First-principles data

Sr2SbBr (I41/amd), (101) surface, 11.6 Å film by WC (remark: doubtful: it includes the strain energy of another functional's geometry) => surface energy γ 0.37 J/m2